a-Ta2O5 (4.7 OH/nm²), reaction O-H* + Ru(EtCp)2 → O-Ru(EtCp)* + EtCpH (Ru(EtCp)2 = bis(ethylcyclopentadienyl)ruthenium) at a full inhibitor layer of bis(dimethylamino)dimethylsilane (bound by SiMe2(NMe2)2 + H* → SiC4H12N* + C2H7N; 3.1 per nm²), 1.27 nm² cell, gas at 10 Pa by transition-state theory on optB88-vdW//r2SCAN+rVV10 (remark: not checked against measurements; from a constrained structure, not a true saddle; one patch of a glass that a learned potential made; the final products' energy is unknown; the slab has a lower form; with estimated vibrations) => log10 of the net rate per site in s⁻¹, ignoring competing reactions (150 °C) -69.6, log10 of the net rate per site in s⁻¹, ignoring competing reactions (250 °C) -56.7, log10 of the net rate per site in s⁻¹, ignoring competing reactions (350 °C) -48.0
clean Cu(111) surface, reaction [C5H4N]* + Ru(dmbd)(CO)3 → [C5H4N]Ru(dmbd)(CO)2* + CO (Ru(dmbd)(CO)3 = tricarbonyl(2,3-dimethylbutadiene)ruthenium) at a full inhibitor layer of pyridine (bound by pyridine → C5H4N* + ½ H2; 4.7 per nm²), less one molecule per cell,, 1.48 nm² cell, gas at 10 Pa by transition-state theory on rev-vdW-DF2//r2SCAN+rVV10 (remark: not checked against measurements; from a constrained structure, not a true saddle; the final products' energy is unknown; with estimated vibrations) => log10 of the net rate per site in s⁻¹, ignoring competing reactions (150 °C) -42.3, log10 of the net rate per site in s⁻¹, ignoring competing reactions (250 °C) -34.9, log10 of the net rate per site in s⁻¹, ignoring competing reactions (350 °C) -29.8
clean W(110) surface, reaction [C5H14NSi]* + Hf(NEtMe)4 → NEtMe* + [C5H14NSi]Hf(NEtMe)3* (Hf(NEtMe)4 = tetrakis(ethylmethylamido)hafnium) at a full inhibitor layer of (dimethylamino)trimethylsilane (bound by SiMe3(NMe2) → SiC5H14N* + ½ H2; 2.0 per nm²), 1.48 nm² cell, gas at 10 Pa by transition-state theory on optB88-vdW//r2SCAN+rVV10 (remark: not checked against measurements; from a constrained structure, not a true saddle; its electronic state is in doubt; the final products' energy is unknown; with estimated vibrations) => log10 of the net rate per site in s⁻¹, ignoring competing reactions (150 °C) -24.7, log10 of the net rate per site in s⁻¹, ignoring competing reactions (250 °C) -21.4, log10 of the net rate per site in s⁻¹, ignoring competing reactions (350 °C) -19.1
hydroxylated monoclinic ZrO2(-111), with 4.5 bridging OH per nm², carrying the product of MoCl5 → MoCl4* + Cl*, reaction MoCl4* + H2 → MoHCl3* + HCl, 1.33 nm² cell, gas at 10 Pa by transition-state theory on ωB97M-V//r2SCAN+rVV10 (remark: not checked against measurements; an unconfirmed saddle; the precursor's own reaction is doubtful; the reference surface relaxed to a lower form; with estimated vibrations) => log10 of the net rate per site in s⁻¹, ignoring competing reactions (150 °C) -17.0, log10 of the net rate per site in s⁻¹, ignoring competing reactions (250 °C) -13.2, log10 of the net rate per site in s⁻¹, ignoring competing reactions (350 °C) -10.6, log10 of the net rate per site in s⁻¹, ignoring competing reactions (450 °C) -8.7
amorphous Si3N4 with 4.3 NH2 and 4.3 NH per nm², reaction Ru(tmm)(CO)3 → Ru(tmm)(CO)2* + CO (Ru(tmm)(CO)3 = tricarbonyl(trimethylenemethane)ruthenium) at a full inhibitor layer of benzoic acid (bound by PhCOOH + NH2* → C7H5O2* + NH3; 4.3 per nm²), 1.16 nm² cell, gas at 10 Pa by transition-state theory on r2SCAN+rVV10 (remark: not checked against measurements; from a constrained structure, not a true saddle; its edge-sharing tetrahedra may be unusually reactive; one patch of a glass that a learned potential made; the final products' energy is unknown; the slab has a lower form; with estimated vibrations) => log10 of the net rate per site in s⁻¹, ignoring competing reactions (150 °C) -55.4, log10 of the net rate per site in s⁻¹, ignoring competing reactions (250 °C) -44.8, log10 of the net rate per site in s⁻¹, ignoring competing reactions (350 °C) -37.6
bare Mo(110), reaction Ru(tmm)(CO)3 → Ru(tmm)(CO)2* + CO* (Ru(tmm)(CO)3 = tricarbonyl(trimethylenemethane)ruthenium) at a full inhibitor layer of acetic acid (bound by AcOH → C2H3O* + O* + ½ H2; 3.9 per nm²), less one molecule per cell,, 1.54 nm² cell, gas at 10 Pa by transition-state theory on r2SCAN+rVV10 (remark: not checked against measurements; from a constrained structure, not a true saddle; the inhibitors move aside, over an unknown barrier; the top may be a constrained point on the way into the layer; with estimated vibrations) => log10 of the net rate per site in s⁻¹, ignoring competing reactions (150 °C) -9.1, log10 of the net rate per site in s⁻¹, ignoring competing reactions (250 °C) -8.0, log10 of the net rate per site in s⁻¹, ignoring competing reactions (350 °C) -7.2
a-HfO2 (6.7 OH/nm²), reaction O-[C3H9Si]* + Hf(NMe2)4 → O-Hf(NMe2)3* + [C3H9Si]NMe2 (Hf(NMe2)4 = tetrakis(dimethylamido)hafnium) at a full inhibitor layer of hexamethyldisilazane (bound by SiMe3(NHSiMe3) + H* → SiC3H9* + SiC3H11N; 2.5 per nm²), 1.19 nm² cell, gas at 10 Pa by transition-state theory on optB88-vdW//r2SCAN+rVV10 (remark: not checked against measurements; an unconfirmed saddle; one patch of a glass that a learned potential made; other bonds change too; with estimated vibrations) => log10 of the net rate per site in s⁻¹, ignoring competing reactions (150 °C) -17.4, log10 of the net rate per site in s⁻¹, ignoring competing reactions (250 °C) -15.6, log10 of the net rate per site in s⁻¹, ignoring competing reactions (350 °C) -14.4
a-SiO2 (4.1 OH/nm²), reaction O-[C3H9Si]* + AlCl3 → O-AlCl2* + [C3H9Si]Cl at a full inhibitor layer of (dimethylamino)trimethylsilane (bound by SiMe3(NMe2) + H* → SiC3H9* + C2H7N; 2.8 per nm²), 1.45 nm² cell, gas at 10 Pa by transition-state theory on optB88-vdW//r2SCAN+rVV10 (remark: not checked against measurements; one patch of a glass that a learned potential made; the slab has a lower form; with estimated vibrations) => log10 of the net rate per site in s⁻¹, ignoring competing reactions (150 °C) -4.0, log10 of the net rate per site in s⁻¹, ignoring competing reactions (250 °C) -3.4, log10 of the net rate per site in s⁻¹, ignoring competing reactions (350 °C) -2.9
clean Pt(111) surface, reaction [C5H14NSi]* + MoO2Cl2 → Cl* + [C5H14NSi]MoO2Cl* at a full inhibitor layer of (dimethylamino)trimethylsilane (bound by SiMe3(NMe2) → SiC5H14N* + ½ H2; 1.8 per nm²), 1.67 nm² cell, gas at 10 Pa by transition-state theory on r2SCAN+rVV10 (remark: not checked against measurements; from a constrained structure, not a true saddle; the product can fall back, so it assumes a further step that takes 1 s; the top may be a constrained point on the way into the layer; with estimated vibrations) => log10 of the net rate per site in s⁻¹, ignoring competing reactions (250 °C) -4.1, log10 of the net rate per site in s⁻¹, ignoring competing reactions (400 °C) -6.1, log10 of the net rate per site in s⁻¹, ignoring competing reactions (550 °C) -7.3
amorphous Al2O3 with 7.2 OH per nm², reaction O-H* + MoO2Br2 → O-MoO2Br* + HBr at a full inhibitor layer of bis(dimethylamino)dimethylsilane (bound by SiMe2(NMe2)2 + H* → SiC4H12N* + C2H7N; 1.8 per nm²), 1.11 nm² cell, gas at 10 Pa by transition-state theory on optB88-vdW//r2SCAN+rVV10 (remark: not checked against measurements; an unconfirmed saddle; one patch of a glass that a learned potential made; the slab has a lower form; with estimated vibrations) => log10 of the net rate per site in s⁻¹, ignoring competing reactions (250 °C) 2.9, log10 of the net rate per site in s⁻¹, ignoring competing reactions (400 °C) 2.1, log10 of the net rate per site in s⁻¹, ignoring competing reactions (550 °C) 1.7
clean Ru(0001) surface, reaction Hf(NO3)4 → HfN4O12* (with its ring open) at a full inhibitor layer of acetylacetone (enol) (bound by Hacac → C5H7O2* + ½ H2; 2.5 per nm²), 1.57 nm² cell, gas at 10 Pa by transition-state theory on r2SCAN+rVV10 (remark: not checked against measurements; from a constrained structure, not a true saddle; the adsorbed precursor is ionized, so this holds only at about one per cell; the inhibitors move aside, over an unknown barrier; the rate leaves out the wait in a deeper state, so may be far too fast; the top may be a constrained point on the way into the layer; with estimated vibrations) => log10 of the net rate per site in s⁻¹, ignoring competing reactions (150 °C) 1.0, log10 of the net rate per site in s⁻¹, ignoring competing reactions (250 °C) 0.4, log10 of the net rate per site in s⁻¹, ignoring competing reactions (350 °C) 0.1
OH-terminated a-WO3 (4.1 OH/nm²) as a model for tungsten native oxide, reaction MoOF4 → MoOF3* + F*, 1.46 nm² cell, gas at 10 Pa by transition-state theory on ωB97M-V//r2SCAN+rVV10 (remark: r2SCAN+rVV10 missed its lab check on sticking probabilities; one patch of a glass that a learned potential made; other bonds change too; the product can fall back, so it assumes a further step that takes 1 s; with estimated vibrations) => log10 of the net rate per site in s⁻¹, ignoring competing reactions (150 °C) -3.6, log10 of the net rate per site in s⁻¹, ignoring competing reactions (250 °C) -5.4, log10 of the net rate per site in s⁻¹, ignoring competing reactions (350 °C) -6.6, log10 of the net rate per site in s⁻¹, ignoring competing reactions (450 °C) -7.5
a-InGaZnO4 (6.9 OH/nm²), reaction O-H* + Ru(EtCp)2 → O-Ru(EtCp)* + EtCpH (Ru(EtCp)2 = bis(ethylcyclopentadienyl)ruthenium) at a full inhibitor layer of butanethiol (bound by BuSH + OH* → C4H9S* + H2O; 5.2 per nm²), 1.16 nm² cell, gas at 10 Pa by transition-state theory on rev-vdW-DF2//r2SCAN+rVV10 (remark: not checked against measurements; from a constrained structure, not a true saddle; one patch of a glass that a learned potential made; the final products' energy is unknown; the slab has a lower form; with estimated vibrations) => log10 of the net rate per site in s⁻¹, ignoring competing reactions (150 °C) -65.4, log10 of the net rate per site in s⁻¹, ignoring competing reactions (250 °C) -53.2, log10 of the net rate per site in s⁻¹, ignoring competing reactions (350 °C) -44.9
clean TiN(100), reaction Ru(EtCp)2 → C14H17Ru* + H* (by C-H scission, on the surface's metal atoms; Ru(EtCp)2 = bis(ethylcyclopentadienyl)ruthenium) at a full inhibitor layer of 1,2,4-triazole (bound by triazole → C2H2N3* + ½ H2; 5.6 per nm²), 1.78 nm² cell, gas at 10 Pa by transition-state theory on optB88-vdW//r2SCAN+rVV10 (remark: not checked against measurements; from a constrained structure, not a true saddle; the final products' energy is unknown; with estimated vibrations) => log10 of the net rate per site in s⁻¹, ignoring competing reactions (150 °C) -30.7, log10 of the net rate per site in s⁻¹, ignoring competing reactions (250 °C) -25.0, log10 of the net rate per site in s⁻¹, ignoring competing reactions (350 °C) -21.1